Relaxed structures from a DFT study of an O vacancy near the interface of amorphous HfO2 on amorphous In2O3

They can include metastable forms and reference structures, such as a clean host or a free molecule. Learned potentials proposed many of the starting structures, and made any amorphous part.

A periodic cell (Hf40In52O157, charge +1, net moment 1 μB), relaxed in r2SCAN:
249
Lattice="11 0 0 0 11 0 0 0 26.2338" pbc="T T T"
O 10.913 9.521 0.025
Hf 5.381 5.52 0.182
O 5.865 9.518 0.239
O 9.534 7.221 0.299
Hf 7.749 8.239 0.253
O 10.986 4.611 0.382
In 9.839 0.262 0.597
O 1.122 0.859 0.551
O 3.801 6.584 0.639
O 7.741 0.919 0.72
In 1.716 5.797 0.77
O 2.742 3.745 0.975
O 2.832 9.699 1.145
In 5.768 0.399 1.384
In 0.79 2.937 1.355
In 4.421 8.396 1.526
O 3.813 1.318 1.577
O 8.694 9.474 1.69
O 9.946 2.021 1.821
O 6.615 7.52 1.901
In 7.974 2.884 1.985
O 5.58 4.751 1.995
In 10.656 8.462 1.979
O 1.393 7.368 2.24
In 2.177 0.194 2.462
O 6.125 2.119 2.604
In 4.226 3.145 2.641
O 1.003 4.842 2.848
O 8.269 4.702 3.089
O 0.228 10.279 3.144
O 5.678 10.197 3.197
O 1.395 2.012 3.255
In 6.543 5.97 3.409
In 7.483 9.046 3.369
O 4.254 7.561 3.486
In 10.158 5.452 3.628
O 9.713 7.544 3.708
In 10.34 1.421 3.842
In 2.388 6.528 3.854
O 8.302 1.914 4.003
O 3.496 4.558 4.125
In 6.384 0.93 4.517
O 2.737 10.594 4.498
O 4.378 2.013 4.585
In 1.573 3.659 4.612
O 10.426 3.478 4.705
O 6.982 7.546 4.766
In 4.282 9.076 4.953
O 7.891 10.327 4.986
In 0.87 9.704 5.131
In 8.317 3.595 5.349
O 6.428 4.939 5.306
O 2.288 8.111 5.401
O 1.239 5.647 5.524
O 10.739 0.555 5.69
In 4.782 3.733 5.733
O 9.19 5.563 5.706
In 8.892 7.61 5.761
In 3.284 0.922 6.111
O 6.783 2.359 6.135
O 5.158 10.698 6.141
O 1.9 2.629 6.409
O 10.358 8.949 6.487
In 9.021 10.678 6.645
In 6.082 6.372 6.868
O 4.658 7.986 6.882
In 10.768 4.979 6.982
In 2.652 6.76 7.047
O 4.209 5.261 7.141
O 4.295 2.431 7.39
O 9.713 3.13 7.408
O 7.461 7.991 7.444
In 0.39 1.647 7.484
O 1.923 10.918 7.518
In 6.097 1.518 7.879
In 5.807 9.464 7.913
O 1.592 5.051 8.111
O 7.503 10.907 8.177
O 10.173 6.553 8.262
O 10.244 0.114 8.372
In 2.995 3.627 8.469
In 0.366 9.21 8.545
O 7.109 5.441 8.596
O 1.771 7.716 8.66
O 4.667 0.178 8.876
In 8.39 7.117 9.136
In 8.771 3.454 9.306
O 1.538 2.198 9.354
In 2.59 0.341 9.541
O 6.856 2.556 9.467
In 0.768 6.068 9.73
O 9.577 8.863 9.72
In 8.84 10.882 9.947
O 10.437 4.425 9.964
In 6.047 4.432 10.125
O 6.085 9.271 10.056
O 4.047 4.102 10.173
O 1.293 9.972 10.422
O 9.451 1.797 10.674
In 5.468 0.183 10.811
In 0.371 2.942 11.088
O 7.86 7.254 11.191
O 7.857 4.22 11.272
O 3.523 7.299 11.266
O 3.576 0.729 11.396
In 5.594 7.778 11.366
O 1.633 4.731 11.511
O 0.453 7.149 11.466
O 5.722 5.747 11.787
In 9.669 8.235 11.83
In 1.991 8.596 11.831
In 3.616 5.282 11.975
O 8.939 10.223 12.02
O 6.801 0.849 12.156
In 8.2 2.486 12.356
O 0.999 1.63 12.719
In 7.752 5.726 12.749
In 3.124 2.026 12.942
O 10.197 3.685 12.859
In 0.224 5.509 12.986
O 4.36 3.616 13.135
In 10.514 0.032 13.212
O 5.766 8.812 13.167
O 0.169 9.08 13.296
O 9.495 6.786 13.412
In 7.273 10.205 13.432
O 3.071 9.04 13.551
O 9.226 1.528 13.949
O 7.107 3.345 14.052
O 4.016 6.065 14.191
O 1.493 4.041 14.275
O 3.668 0.963 14.612
Hf 0.106 2.675 14.582
O 6.813 5.906 14.581
O 0.807 6.523 14.734
O 8.723 9.27 14.746
Hf 5.364 4.303 14.799
Hf 4.457 8.11 14.775
In 2.217 10.42 14.84
O 0.487 0.561 15.087
O 6.892 0.387 15.159
Hf 10.46 8.056 15.156
Hf 2.413 5.519 15.537
Hf 7.936 2.24 15.602
O 9.632 3.647 15.614
O 6.159 8.382 15.786
O 1.197 8.854 15.771
O 3.57 3.859 15.922
O 3.854 9.754 16.098
Hf 4.913 0.635 16.225
O 5.898 2.63 16.249
O 9.269 6.553 16.283
O 3.325 7.209 16.343
Hf 7.172 6.831 16.424
Hf 8.1 10.112 16.549
O 9.139 0.871 16.575
O 0.869 2.459 16.591
O 5.692 5.376 16.686
O 10.066 9.433 16.942
Hf 9.397 4.748 17.29
Hf 0.092 0.762 17.394
O 1.726 5.078 17.377
Hf 2.271 8.531 17.447
O 8.028 3.251 17.465
O 6.238 10.699 17.471
O 3.656 1.19 17.633
Hf 2.552 3.135 17.646
O 7.82 8.374 17.748
O 1.548 10.428 17.885
Hf 6.236 4.021 17.999
O 7.653 5.635 18.236
O 0.655 7.505 18.173
O 4.391 3.468 18.537
O 10.601 4.458 18.793
Hf 9.917 8.621 18.834
O 8.46 10.387 18.81
O 1.495 1.68 18.943
O 10.086 1.542 19.027
Hf 6.552 9.663 19.138
O 3.177 9.038 19.254
Hf 2.923 0.155 19.395
Hf 1.203 5.832 19.401
O 5.829 7.828 19.424
O 2.124 3.897 19.631
O 3.143 6.282 19.59
O 9.058 7.186 19.91
O 4.971 10.743 19.893
Hf 0.238 2.924 20.129
O 6.128 4.486 20.081
Hf 7.14 6.403 20.251
O 10.494 9.886 20.262
Hf 8.936 0.597 20.42
Hf 4.087 3.658 20.509
O 7.203 1.789 20.575
Hf 4.032 7.645 20.581
O 0.518 7.412 20.705
O 3.656 1.699 20.788
O 7.184 10.222 21.053
O 0.295 4.914 21.191
O 1.931 10.731 21.213
O 9.579 2.482 21.319
O 8.436 5.128 21.303
Hf 5.631 0.767 21.539
O 5.495 6.651 21.608
Hf 7.46 3.474 21.817
Hf 0.854 9.09 21.774
Hf 9.889 6.537 21.867
O 1.089 2.459 21.983
O 3.207 4.724 21.954
O 7.82 7.589 21.997
O 5.38 2.851 22.133
O 2.785 8.007 22.116
O 9.325 0.115 22.357
O 10.02 8.527 22.673
O 4.262 10.895 22.711
Hf 2.481 1.051 22.817
Hf 8.051 9.556 22.887
Hf 1.316 4.441 23.025
O 6.498 4.757 23.227
Hf 10.242 1.766 23.264
O 0.54 6.411 23.302
O 6.784 0.304 23.481
O 8.223 2.746 23.479
Hf 6.619 6.759 23.474
Hf 4.451 4.389 23.572
O 6.199 8.793 23.669
O 0.817 0.565 23.791
O 2.99 2.817 23.797
O 9.05 6.308 23.919
O 1.178 8.998 23.864
O 10.751 3.636 23.995
Hf 2.661 7.297 24.094
O 4.678 6.372 24.179
O 2.545 5.233 24.441
Hf 5.056 10.292 24.531
Hf 10.481 7.881 24.731
O 3.153 0.418 24.844
O 8.608 9.059 24.819
O 3.563 8.908 24.937
O 9.364 1.1 24.986
Hf 7.439 1.775 25.081
In 9.409 4.739 25.293
O 4.964 3.835 25.468
O 5.498 1.127 25.552
O 6.872 6.606 25.594
Hf 1.825 10.081 25.594
O 1.296 7.36 25.658
In 3.526 2.232 25.862
O 7.882 3.572 26.137

A periodic cell (Hf40In52O157, charge +2), relaxed in r2SCAN:
249
Lattice="11 0 0 0 11 0 0 0 26.2338" pbc="T T T"
O 10.89 9.479 0.047
O 0.034 4.507 0.194
Hf 5.33 5.459 0.179
O 9.517 7.189 0.329
Hf 7.749 8.183 0.28
O 5.82 9.468 0.301
In 9.788 0.208 0.549
O 1.13 0.815 0.541
O 7.715 0.886 0.69
O 3.731 6.495 0.673
In 1.63 5.74 0.83
O 2.772 3.663 0.987
O 2.727 9.615 1.171
In 0.768 2.886 1.311
In 5.785 0.348 1.405
In 4.345 8.339 1.433
O 3.824 1.224 1.611
O 8.674 9.49 1.684
O 9.946 1.94 1.782
In 7.995 2.831 1.954
O 5.567 4.747 2.024
O 6.663 7.476 1.972
In 10.615 8.485 2.025
O 1.222 7.238 2.36
In 2.169 0.145 2.473
O 6.114 2.125 2.557
In 4.215 3.124 2.602
O 0.841 4.653 2.683
O 8.347 4.616 3.102
O 0.266 10.235 3.248
O 1.408 1.954 3.262
O 5.819 10.244 3.331
In 6.682 5.845 3.411
O 4.145 7.732 3.445
In 7.508 8.922 3.387
In 10.191 5.515 3.694
O 9.497 7.56 3.654
In 10.35 1.34 3.787
O 8.288 1.77 3.919
In 2.386 6.65 3.956
O 3.38 4.635 4.069
In 6.384 0.988 4.496
In 1.469 3.665 4.519
O 4.484 2.127 4.613
O 2.804 10.631 4.55
O 10.368 3.391 4.667
O 6.821 7.372 4.843
In 4.38 9.15 4.959
O 0.908 5.678 5.216
O 8.158 9.823 5.165
In 0.949 9.81 5.293
In 8.405 3.511 5.387
O 6.511 4.643 5.356
O 2.352 8.124 5.543
O 10.728 0.64 5.709
In 4.58 3.942 5.674
O 9.112 5.684 5.771
In 8.908 7.829 5.774
In 3.363 1.014 6.112
O 5.253 10.813 6.152
O 7.458 1.769 6.304
O 1.983 2.756 6.383
O 10.507 8.985 6.574
In 8.905 0.004 6.661
In 6.27 6.381 6.758
O 4.766 8.114 6.902
In 10.773 5.187 6.977
O 4.329 5.468 7.089
O 4.424 2.599 7.331
In 2.897 7.037 7.28
O 1.97 0.036 7.448
In 0.419 1.737 7.448
O 9.811 3.277 7.398
O 7.492 8 7.509
In 6.128 1.55 7.879
O 1.701 5.237 7.979
In 5.879 9.507 7.972
O 7.487 10.89 8.347
O 10.237 0.211 8.359
In 2.978 3.675 8.425
O 10.288 6.707 8.355
O 7.245 5.415 8.578
In 0.274 9.171 8.573
O 1.864 7.848 8.84
O 4.649 0.285 8.861
In 8.433 7.136 9.172
O 1.56 2.268 9.312
In 8.791 3.558 9.271
O 6.888 2.636 9.427
In 2.557 0.372 9.519
In 0.881 6.08 9.756
O 9.542 8.923 9.771
O 10.507 4.468 9.912
In 8.89 10.957 9.986
O 4.052 4.235 10.079
In 6.067 4.483 10.09
O 5.92 9.296 10.092
O 1.242 10.039 10.415
O 9.457 1.88 10.658
In 5.408 0.225 10.818
In 0.361 2.971 11.085
O 7.841 7.3 11.202
O 7.879 4.271 11.256
O 3.498 7.298 11.275
O 3.525 0.797 11.38
In 5.561 7.793 11.403
O 1.651 4.748 11.491
O 0.443 7.166 11.467
O 5.726 5.759 11.771
In 1.975 8.63 11.803
In 9.664 8.265 11.858
In 3.628 5.29 11.984
O 8.952 10.262 12.034
O 6.83 0.858 12.078
In 8.201 2.527 12.342
O 0.968 1.647 12.705
O 10.196 3.723 12.847
In 7.75 5.752 12.75
In 3.073 2.059 12.979
In 0.23 5.534 12.981
O 4.368 3.611 13.101
O 5.76 8.846 13.176
In 10.505 0.034 13.251
O 0.179 9.089 13.292
O 9.491 6.803 13.415
In 7.27 10.236 13.413
O 3.068 9.043 13.526
O 9.225 1.555 13.934
O 7.095 3.33 14.037
O 1.511 4.026 14.24
O 4.014 6.06 14.181
O 3.658 0.955 14.601
Hf 0.095 2.69 14.582
O 6.807 5.892 14.575
O 0.793 6.503 14.748
O 8.733 9.291 14.72
Hf 5.36 4.291 14.793
Hf 4.448 8.119 14.778
In 2.213 10.405 14.836
O 6.885 0.387 15.142
O 0.496 0.571 15.084
Hf 10.445 8.049 15.166
Hf 2.415 5.51 15.537
Hf 7.932 2.235 15.597
O 9.618 3.655 15.605
O 6.162 8.372 15.77
O 1.189 8.844 15.765
O 3.563 3.842 15.903
O 3.854 9.746 16.083
Hf 4.905 0.63 16.221
O 5.894 2.622 16.239
O 9.252 6.548 16.281
O 3.319 7.204 16.336
Hf 7.157 6.815 16.428
Hf 8.086 10.097 16.538
O 9.134 0.855 16.556
O 0.851 2.466 16.584
O 5.681 5.358 16.677
O 10.045 9.398 16.931
Hf 9.383 4.742 17.295
Hf 0.087 0.757 17.386
O 1.734 5.07 17.376
O 8.021 3.237 17.463
Hf 2.247 8.507 17.453
O 6.229 10.685 17.457
O 3.641 1.173 17.622
Hf 2.543 3.119 17.642
O 7.795 8.357 17.743
O 1.532 10.407 17.875
Hf 6.227 4.006 17.997
O 7.637 5.619 18.239
O 0.635 7.484 18.179
O 4.383 3.448 18.529
O 10.596 4.438 18.785
Hf 9.893 8.599 18.835
O 8.445 10.364 18.797
O 1.482 1.659 18.927
O 10.073 1.512 19.016
Hf 6.534 9.635 19.127
O 3.16 9.011 19.252
Hf 2.906 0.126 19.39
Hf 1.195 5.809 19.407
O 5.811 7.803 19.433
O 2.115 3.871 19.623
O 3.13 6.264 19.606
O 9.034 7.171 19.919
O 4.954 10.716 19.879
Hf 0.224 2.896 20.119
O 6.113 4.46 20.085
Hf 7.117 6.383 20.268
O 10.474 9.854 20.265
Hf 8.918 0.562 20.409
Hf 4.076 3.619 20.504
O 7.182 1.75 20.566
Hf 4.014 7.627 20.599
O 0.502 7.382 20.72
O 3.639 1.66 20.786
O 7.163 10.177 21.048
O 0.286 4.886 21.183
O 1.917 10.687 21.204
O 9.562 2.442 21.303
O 8.424 5.098 21.301
Hf 5.615 0.728 21.532
O 5.473 6.632 21.629
Hf 7.44 3.442 21.802
Hf 0.834 9.057 21.789
O 3.196 4.675 21.947
Hf 9.869 6.506 21.871
O 1.081 2.414 21.962
O 7.799 7.551 22.013
O 5.365 2.808 22.129
O 2.766 7.968 22.143
O 9.293 0.072 22.346
O 10 8.491 22.689
O 4.246 10.842 22.707
Hf 2.464 1.01 22.805
Hf 8.032 9.513 22.893
Hf 1.297 4.401 23.011
Hf 10.221 1.714 23.236
O 6.476 4.722 23.218
O 0.502 6.363 23.321
O 6.759 0.263 23.479
O 8.193 2.713 23.465
Hf 6.604 6.715 23.499
Hf 4.427 4.34 23.571
O 6.181 8.751 23.696
O 0.794 0.508 23.766
O 2.978 2.763 23.801
O 10.703 3.591 23.91
O 9.003 6.276 23.932
O 1.157 8.94 23.89
Hf 2.635 7.245 24.122
O 4.666 6.316 24.223
O 2.535 5.185 24.415
Hf 5.027 10.248 24.523
O 3.13 0.359 24.836
Hf 10.458 7.821 24.752
O 8.587 9.014 24.837
O 9.332 1.067 24.959
O 3.55 8.849 24.992
Hf 7.399 1.735 25.055
In 9.378 4.652 25.229
O 4.963 3.767 25.465
O 5.471 1.06 25.557
O 6.825 6.567 25.639
Hf 1.791 10.043 25.598
O 1.272 7.302 25.693
In 3.516 2.157 25.868
O 7.861 3.529 26.128

A periodic cell (Hf40In52O157, charge +2), relaxed in r2SCAN:
249
Lattice="11 0 0 0 11 0 0 0 26.2338" pbc="T T T"
O 10.904 9.519 0.03
Hf 5.366 5.505 0.17
O 9.526 7.227 0.316
Hf 7.742 8.234 0.258
O 5.847 9.511 0.259
O 10.962 4.6 0.388
In 9.824 0.254 0.598
O 1.113 0.859 0.553
O 3.785 6.563 0.646
O 7.728 0.913 0.725
In 1.699 5.781 0.758
O 2.729 3.735 0.978
O 2.812 9.695 1.148
In 0.776 2.925 1.348
In 5.756 0.393 1.391
In 4.394 8.383 1.5
O 3.804 1.313 1.583
O 8.683 9.475 1.704
O 9.936 2.009 1.829
O 6.617 7.524 1.92
In 7.963 2.868 1.976
O 5.574 4.745 1.991
In 10.644 8.455 1.972
O 1.375 7.355 2.234
In 2.163 0.192 2.458
O 6.116 2.115 2.615
In 4.219 3.144 2.635
O 0.99 4.832 2.848
O 8.26 4.678 3.109
O 0.219 10.27 3.15
O 5.673 10.209 3.232
O 1.382 2.006 3.26
In 6.539 5.962 3.399
In 7.468 9.04 3.376
O 4.239 7.574 3.476
In 10.151 5.449 3.625
O 9.708 7.538 3.717
In 10.334 1.416 3.848
In 2.382 6.525 3.838
O 8.296 1.893 4.008
O 3.485 4.56 4.12
In 6.379 0.929 4.523
O 2.724 10.598 4.506
O 4.364 2.018 4.589
In 1.564 3.657 4.605
O 10.414 3.477 4.72
O 6.97 7.528 4.773
In 4.271 9.091 4.938
O 7.883 10.301 5.013
In 0.857 9.694 5.122
In 8.293 3.598 5.319
O 6.412 4.934 5.301
O 2.279 8.11 5.388
O 1.223 5.65 5.514
O 10.731 0.544 5.696
In 4.768 3.735 5.733
O 9.169 5.56 5.709
In 8.888 7.61 5.756
In 3.271 0.93 6.107
O 6.777 2.352 6.137
O 5.147 10.712 6.154
O 1.892 2.631 6.406
O 10.359 8.941 6.493
In 9.015 10.669 6.659
In 6.067 6.402 6.833
O 4.649 8.006 6.864
In 10.754 4.966 6.966
In 2.629 6.752 7.025
O 4.19 5.275 7.116
O 4.284 2.432 7.395
O 9.731 3.115 7.418
O 7.469 8.031 7.421
In 0.39 1.641 7.483
O 1.924 10.924 7.525
In 6.083 1.518 7.888
In 5.804 9.473 7.896
O 1.576 5.043 8.098
O 7.499 10.916 8.199
O 10.14 6.521 8.266
O 10.238 0.111 8.376
In 2.987 3.633 8.469
In 0.365 9.212 8.547
O 7.022 5.541 8.592
O 1.749 7.704 8.636
O 4.676 0.178 8.904
In 8.365 7.14 9.126
In 8.806 3.427 9.315
O 1.539 2.195 9.355
O 6.884 2.62 9.397
In 2.59 0.346 9.542
In 0.754 6.059 9.717
O 9.571 8.86 9.713
O 10.452 4.408 9.978
O 6.061 9.209 10.02
In 8.84 10.879 9.963
In 6.052 4.446 10.107
O 4.052 4.105 10.159
O 1.31 9.952 10.403
O 9.456 1.786 10.671
In 5.413 0.06 10.864
In 0.382 2.929 11.104
O 7.861 7.243 11.192
O 7.864 4.21 11.254
O 3.524 7.285 11.262
O 3.551 0.701 11.414
In 5.601 7.739 11.368
O 1.638 4.717 11.509
O 0.453 7.135 11.451
O 5.728 5.721 11.796
In 9.674 8.219 11.829
In 1.988 8.582 11.833
In 3.617 5.268 11.974
O 8.959 10.205 12.013
O 6.842 0.804 12.061
In 8.199 2.476 12.348
O 0.993 1.613 12.722
In 7.768 5.699 12.746
O 10.193 3.678 12.856
In 3.107 2.021 12.958
In 0.231 5.497 12.984
O 4.356 3.599 13.124
O 5.734 8.881 13.103
O 0.186 9.059 13.282
In 10.5 10.998 13.255
O 9.501 6.772 13.406
In 7.287 10.206 13.424
O 3.067 9.033 13.546
O 9.222 1.515 13.939
O 7.101 3.314 14.031
O 4.022 6.058 14.181
O 1.494 4.025 14.269
O 3.67 0.948 14.608
Hf 0.102 2.666 14.585
O 6.826 5.876 14.572
O 0.813 6.511 14.728
O 8.761 9.294 14.719
Hf 5.364 4.287 14.791
Hf 4.451 8.112 14.768
In 2.221 10.41 14.848
O 6.893 0.379 15.142
O 0.491 0.553 15.094
Hf 10.465 8.039 15.16
Hf 2.421 5.509 15.535
Hf 7.936 2.229 15.601
O 9.622 3.638 15.606
O 6.191 8.376 15.713
O 1.198 8.844 15.769
O 3.571 3.846 15.912
O 3.865 9.741 16.093
Hf 4.915 0.629 16.225
O 5.899 2.622 16.239
O 9.263 6.543 16.273
O 3.332 7.207 16.331
Hf 7.171 6.818 16.414
Hf 8.101 10.096 16.541
O 9.139 0.858 16.569
O 0.861 2.456 16.59
O 5.689 5.368 16.674
O 10.056 9.4 16.938
Hf 9.391 4.737 17.289
Hf 0.091 0.759 17.4
O 1.734 5.072 17.373
O 8.024 3.24 17.464
Hf 2.27 8.518 17.45
O 6.242 10.689 17.459
O 3.65 1.18 17.625
Hf 2.55 3.126 17.645
O 7.793 8.364 17.733
O 1.544 10.415 17.88
Hf 6.233 4.016 17.996
O 7.65 5.626 18.231
O 0.655 7.492 18.168
O 4.389 3.459 18.532
O 10.6 4.45 18.787
Hf 9.921 8.611 18.842
O 8.462 10.368 18.807
O 1.489 1.669 18.939
O 10.078 1.536 19.026
Hf 6.55 9.653 19.133
O 3.174 9.028 19.254
Hf 2.919 0.145 19.394
Hf 1.2 5.822 19.4
O 5.822 7.822 19.431
O 2.12 3.886 19.628
O 3.14 6.274 19.591
O 9.043 7.185 19.91
O 4.969 10.74 19.882
Hf 0.232 2.916 20.129
O 6.122 4.479 20.077
Hf 7.131 6.396 20.254
O 10.495 9.882 20.263
Hf 8.929 0.586 20.419
Hf 4.083 3.651 20.505
O 7.199 1.78 20.577
Hf 4.027 7.636 20.586
O 0.503 7.407 20.698
O 3.652 1.69 20.786
O 7.178 10.211 21.051
O 0.29 4.905 21.187
O 1.929 10.72 21.212
O 9.574 2.471 21.321
O 8.43 5.121 21.304
Hf 5.624 0.76 21.532
O 5.487 6.639 21.616
Hf 7.457 3.465 21.819
Hf 0.847 9.082 21.774
Hf 9.882 6.529 21.867
O 1.083 2.447 21.981
O 3.201 4.714 21.953
O 7.812 7.578 22.003
O 5.375 2.845 22.13
O 2.775 7.996 22.118
O 9.317 0.105 22.357
O 10.011 8.518 22.675
O 4.258 10.885 22.71
Hf 2.476 1.041 22.813
Hf 8.043 9.546 22.888
Hf 1.311 4.432 23.022
O 6.494 4.746 23.233
Hf 10.237 1.752 23.263
O 0.531 6.401 23.299
O 6.777 0.296 23.484
O 8.221 2.743 23.484
Hf 6.613 6.749 23.479
Hf 4.445 4.376 23.567
O 6.193 8.783 23.68
O 0.813 0.55 23.793
O 2.984 2.807 23.795
O 9.043 6.3 23.928
O 1.168 8.986 23.866
O 10.752 3.621 23.997
Hf 2.651 7.287 24.095
O 4.672 6.356 24.193
O 2.535 5.223 24.443
Hf 5.046 10.285 24.529
Hf 10.47 7.87 24.732
O 3.146 0.409 24.844
O 8.601 9.052 24.825
O 3.553 8.897 24.948
O 9.355 1.09 24.988
Hf 7.428 1.76 25.075
In 9.396 4.71 25.278
O 4.955 3.817 25.466
O 5.489 1.112 25.558
O 6.862 6.601 25.608
Hf 1.812 10.078 25.585
O 1.282 7.348 25.658
In 3.515 2.222 25.86
O 7.869 3.561 26.14

A periodic cell (Hf40In52O157, charge +2), relaxed in HSE06:
249
Lattice="11 0 0 0 11 0 0 0 26.2338" pbc="T T T"
O 10.874 9.536 0.039
Hf 5.405 5.634 0.224
Hf 7.696 8.197 0.248
O 5.804 9.558 0.272
O 10.919 4.565 0.363
O 9.496 7.252 0.353
O 1.04 0.889 0.575
O 3.717 6.579 0.552
In 9.812 0.271 0.652
O 7.715 0.9 0.746
In 1.673 5.718 0.717
O 2.656 3.725 0.992
O 2.736 9.752 1.158
In 5.705 0.446 1.383
In 0.704 2.926 1.373
In 4.276 8.399 1.405
O 3.753 1.354 1.594
O 6.35 7.314 1.605
O 8.617 9.424 1.708
O 9.874 2.013 1.911
In 10.664 8.425 1.931
In 7.917 2.912 1.979
O 5.481 4.768 2.029
O 1.398 7.298 2.159
In 2.092 0.237 2.474
O 6.075 2.154 2.601
In 4.173 3.193 2.631
O 0.877 4.784 2.836
O 8.146 4.768 3.136
O 0.186 10.24 3.094
O 5.627 10.334 3.24
O 1.284 2.023 3.294
In 6.345 6.121 3.372
O 4.224 7.651 3.431
In 7.467 9.363 3.381
In 10.094 5.475 3.6
O 9.897 7.544 3.734
In 2.36 6.566 3.795
In 10.249 1.558 3.966
O 8.223 2.058 4.035
O 3.412 4.65 4.103
O 7.055 7.718 4.487
O 2.64 10.667 4.541
In 6.294 1.081 4.557
O 4.288 2.156 4.588
In 1.533 3.695 4.582
O 10.346 3.582 4.851
In 4.19 9.186 4.885
In 0.753 9.692 5.05
O 7.861 10.543 5.027
In 8.072 3.824 5.195
O 2.215 8.143 5.302
O 6.24 5.226 5.352
O 1.162 5.691 5.483
In 8.834 7.682 5.625
O 10.727 0.581 5.724
O 9.079 5.642 5.704
In 4.688 3.855 5.763
In 3.241 1.027 6.12
O 6.622 2.59 6.091
O 5.081 10.841 6.088
O 1.87 2.674 6.364
O 10.284 8.986 6.445
In 9.021 10.722 6.705
In 10.678 4.893 6.825
O 4.585 8.201 6.787
In 2.444 6.785 6.935
In 5.866 6.573 6.973
O 4.018 5.388 7.115
O 7.469 8.163 7.222
O 4.251 2.551 7.454
O 1.967 0.045 7.647
In 0.445 1.693 7.562
O 9.95 3.149 7.669
In 5.811 9.688 7.778
In 6.141 1.794 7.989
O 7.512 0.15 8.144
O 1.423 5.083 8.108
O 10.221 0.193 8.44
O 1.402 7.725 8.422
In 2.98 3.815 8.535
O 9.588 5.965 8.503
In 0.474 9.507 8.612
O 4.827 0.334 8.994
O 7.122 3.268 8.962
O 6.427 6.293 8.952
In 8.189 7.477 9.099
O 1.624 2.296 9.402
In 9.076 3.822 9.456
In 2.774 0.531 9.619
In 0.448 6.215 9.551
O 9.675 8.883 9.676
O 6.246 9.18 9.744
In 8.782 0.086 10.05
O 4.134 4.232 10.157
In 6.12 4.613 10.153
O 1.574 9.995 10.384
O 10.634 4.614 10.569
O 9.605 1.972 10.651
In 5.46 10.932 11.003
In 5.675 7.779 11.124
In 0.521 2.839 11.198
O 3.613 7.304 11.215
O 7.945 7.377 11.242
O 7.895 4.273 11.325
O 0.614 7.097 11.408
O 7.229 0.835 11.53
O 3.691 0.908 11.468
In 9.82 8.22 11.784
In 2.092 8.572 11.805
O 1.901 4.347 11.912
O 5.797 5.859 11.877
In 3.723 5.303 12.011
O 9.168 10.207 11.994
In 8.37 2.529 12.383
O 5.803 9.436 12.471
In 7.805 5.835 12.724
O 1.026 1.486 12.81
In 0.276 5.404 12.852
O 10.259 3.587 13.026
In 3.08 2.166 13.052
O 4.514 3.586 13.129
O 0.318 8.989 13.268
In 7.469 10.258 13.319
O 9.61 6.758 13.353
In 10.594 10.9 13.366
O 3.164 9.033 13.515
O 9.255 1.377 13.977
O 7.105 2.964 14.05
O 3.935 6 14.17
O 1.62 3.778 14.422
O 3.715 0.923 14.62
O 6.981 5.509 14.561
Hf 0.133 2.564 14.661
O 0.842 6.336 14.7
O 8.875 9.257 14.672
Hf 5.48 4.076 14.801
Hf 4.271 7.953 14.82
In 2.294 10.383 14.828
O 6.96 0.209 15.116
Hf 10.518 7.896 15.14
O 6.173 8.013 15.065
O 0.566 0.475 15.211
Hf 2.446 5.339 15.531
Hf 7.991 2.079 15.654
O 9.625 3.486 15.69
O 1.251 8.794 15.755
O 3.66 3.735 15.975
Hf 4.95 0.571 16.242
O 9.216 6.407 16.205
O 3.89 9.646 16.161
O 5.943 2.501 16.269
Hf 7.146 6.711 16.276
O 3.336 7.082 16.397
Hf 8.198 9.974 16.531
O 9.238 0.721 16.63
O 5.715 5.28 16.647
O 0.896 2.425 16.685
O 9.956 8.961 16.97
Hf 9.371 4.667 17.306
O 1.812 4.971 17.406
O 7.272 8.375 17.438
Hf 2.331 8.496 17.446
Hf 0.153 0.766 17.478
O 8.019 3.159 17.515
O 6.374 10.824 17.484
O 3.608 1.046 17.617
Hf 2.62 3.044 17.679
Hf 6.254 3.964 18.015
O 0.796 7.38 18.145
O 1.381 10.262 18.063
O 7.651 5.588 18.219
O 4.456 3.307 18.589
O 10.63 4.416 18.78
O 8.569 10.127 18.824
O 1.522 1.607 19.004
Hf 10.215 8.574 18.997
O 10.084 1.512 19.058
Hf 6.573 9.636 19.083
O 3.234 8.994 19.253
Hf 1.278 5.744 19.362
Hf 2.941 0.094 19.457
O 5.846 7.841 19.53
O 2.17 3.826 19.649
O 3.198 6.221 19.634
O 9.024 7.256 19.832
O 5.003 10.729 19.885
Hf 0.249 2.893 20.146
O 6.15 4.463 20.079
Hf 7.156 6.386 20.227
Hf 8.961 0.515 20.441
O 10.56 9.953 20.403
Hf 4.131 3.622 20.544
O 7.242 1.765 20.613
O 0.459 7.482 20.607
Hf 4.048 7.609 20.618
O 3.678 1.653 20.829
O 7.216 10.211 21.03
O 0.326 4.911 21.157
O 9.615 2.429 21.344
O 8.463 5.124 21.286
O 1.995 10.677 21.278
Hf 5.662 0.742 21.533
O 5.496 6.58 21.607
Hf 7.482 3.463 21.831
Hf 9.905 6.538 21.862
Hf 0.889 9.072 21.852
O 1.117 2.442 21.995
O 3.235 4.687 21.976
O 7.834 7.558 22.001
O 5.412 2.83 22.133
O 2.78 7.989 22.143
O 9.293 0.11 22.403
O 10.017 8.51 22.693
O 4.289 10.908 22.74
Hf 2.524 1.062 22.83
Hf 8.036 9.538 22.895
Hf 1.343 4.446 22.994
O 6.505 4.741 23.232
O 0.619 6.444 23.191
Hf 10.262 1.742 23.282
Hf 6.574 6.758 23.435
O 6.794 0.284 23.515
O 8.253 2.756 23.51
Hf 4.464 4.393 23.617
O 6.164 8.796 23.649
O 0.85 0.541 23.807
O 3.03 2.817 23.819
O 9.174 6.267 23.921
O 1.156 8.984 23.92
O 10.786 3.621 23.967
Hf 2.631 7.287 24.139
O 4.66 6.388 24.18
O 2.533 5.222 24.441
Hf 5.04 10.299 24.553
Hf 10.443 7.862 24.747
O 8.561 9.009 24.818
O 3.162 0.453 24.876
O 9.387 1.099 25.025
O 3.512 8.933 24.987
Hf 7.455 1.74 25.088
In 9.391 4.647 25.227
O 4.949 3.912 25.536
O 6.934 6.566 25.481
O 5.494 1.159 25.56
O 1.204 7.264 25.64
Hf 1.769 10.165 25.575
In 3.541 2.284 25.876
O 7.885 3.541 26.154
